First-principles data

## NbCoRhCu (F-43m)
r2SCAN results
AFM–PM transition temperature TN: 191 K
bandwidth of spin-wave excitations: 181 meV
maximum spin wave speed c_max: 79 km s⁻¹

## FeRh6Pd (No. 123)
r²SCAN + spin-orbit coupling results
local orbital moment on Fe for spin quantisation along the c axis: 0.055 μB
orbital moment of Fe for a-axis magnetisation: 0.059 μB

## LuNbO4 (No. 13), Cl_{O}, 4g (0.25, 0.07, 0.59), in the defect's most favourable growth limit
r²SCAN with HSE06 band edges results
remark: further charges may be stable
defect formation energy ΔHD,q (q = +1, EF = EV): -1.49 eV

## YFeCoSi2 (I-4m2)
r2SCAN results
Curie temperature: 121 K
magnetic transition temperature (MFA): 294 K
Curie–Weiss temperature: -608 K